Ca2SiO4 (P21/c), temperature: 300, mass of: Ca, mass: 173.0 | Boltzmann equation in PET-MAD, on a structure that the potential relaxed and DFT didn't, with Ca's mass set to 173 | share of the lattice thermal conductivity that is tunnelling between modes at 300 K by the Boltzmann equation in a learned potential, with one element's mass changed 18.45 % | share of the heat-carrying phonons' scattering that is by four-phonon collisions at 300 K by the Boltzmann equation in a learned potential, with one element's mass changed 7.8 % | free path beyond which half of the heat is carried at 300 K by the Boltzmann equation in a learned potential, with one element's mass changed 16.7 nm | lattice thermal conductivity along a at 300 K by the Boltzmann equation in a learned potential, with one element's mass changed 1.90 W/(m K) | lattice thermal conductivity along b at 300 K by the Boltzmann equation in a learned potential, with one element's mass changed 2.13 W/(m K) | lattice thermal conductivity along c at 300 K by the Boltzmann equation in a learned potential, with one element's mass changed 1.77 W/(m K)